Computed values

optB88-vdW//rev-vdW-DF2 predicts that C2H2 on Al/Co-terminated CoAl(110) (remark: the same calculation in rev-vdW-DF2 missed its lab check) has an adsorption energy E_ads (negative = bound) of -2.90 eV and an energy of formation from CH4(g) and H2(g) of 1.52 eV.
rev-vdW-DF2 predicts that Si-terminated IrSi(011) slab (axes b < a < c) carrying adsorbed HCHO (remark: this method missed its lab check) has an adsorption energy E_ads (negative = bound) of -1.84 eV and a formation energy taking CH4(g), H2O(g) and H2(g) as reference states of 0.50 eV.
HSE06-D3//r2SCAN+rVV10 predicts that HBr on hydroxylated h-La2O3(0001) (10.0 OH/nm²) (coverage 0.83 per nm², intact) (remark: not checked against measurements; one of several forms of this termination; the surface is metastable, as it has a lower form; at best metastable, as a reacted form is lower in r2SCAN+rVV10) has an adsorption energy (negative if bound) of -0.38 eV.
RPBE-D3//r2SCAN+rVV10 gives TiI4 adsorbed on α-quartz SiO2(0001) with 9.7 geminal silanols per nm² (coverage 0.70 per nm², intact) (remark: the same calculation in r2SCAN+rVV10 missed its lab check) an adsorption energy (negative if bound) of -0.47 eV.
r2SCAN+rVV10//rev-vdW-DF2 predicts that SiHF3 adsorbed on Ni-terminated δ-Ni2Si(100) (axes b < a < c) (remark: the same calculation in rev-vdW-DF2 missed its lab check; some starts fell apart, so it may be short-lived) has an adsorption energy E_ads (negative = bound) of -1.36 eV and a formation energy taking HF(g), SiH4(g) and H2(g) as reference states of -5.51 eV.
rev-vdW-DF2//r2SCAN+rVV10 predicts that BF3/fluorinated rutile-TiO2(110) (F_t 5.2 nm⁻², F_br 5.2 nm⁻²) (coverage 0.87 per nm², intact) (remark: not checked against measurements; depends on the slab's thickness; the surface is metastable, as it has a lower form) has an adsorption energy (negative if bound) of -0.20 eV.
optB88-vdW//rev-vdW-DF2 predicts that SiBr3CH3 bound to the silicon-terminated (10-11) face of hexagonal-phase MoSi2 (remark: the same calculation in rev-vdW-DF2 missed its lab check) has an adsorption energy E_ads (negative = bound) of -0.67 eV and a formation energy relative to CH4(g), SiH4(g), HBr(g) and H2(g) of -2.99 eV.
RPBE predicts that SiH4/Cu(110), clean surface (coverage 0.93 per nm², intact) (remark: the same calculation in r2SCAN+rVV10 missed its lab check; at best metastable, as a reacted form is lower in r2SCAN+rVV10) has an adsorption energy (negative if bound) of -0.13 eV.
HSE06-D3//r2SCAN+rVV10 predicts that SF6 on 2×1-reconstructed Si0.5Ge0.5(100) with both atoms of each dimer capped by one Cl (coverage 0.82 per nm², intact) (remark: not checked against measurements; one random arrangement of the alloy) has an adsorption energy (negative if bound) of -0.16 eV.
vdW-DF2 predicts that BH3/Co(0001), clean surface (coverage 1.19 per nm², intact) (remark: the same calculation in r2SCAN+rVV10 missed its lab check; counts from the monomer, though the vapour can be largely dimers) has an adsorption energy (negative if bound) of -1.26 eV.
RPBE-D3//r2SCAN+rVV10 predicts that NbCl5 adsorbed on bare Si(100), with buckled dimers (p(2×2)) (coverage 0.85 per nm², intact) (remark: the same calculation in r2SCAN+rVV10 missed its lab check; the gap nearly closes, so it's sensitive to the cell and method; at best metastable, as a reacted form is lower in r2SCAN+rVV10) has an adsorption energy (negative if bound) of -1.71 eV.
optB88-vdW//rev-vdW-DF2 gives H2(ads) on Ir(111) with an initial EtCp coverage of 1.2 per nm² (1.61 nm² cell) (remark: the same calculation in rev-vdW-DF2 missed its lab check on clean surfaces) an adsorption energy E_ads (negative = bound) of -0.11 eV.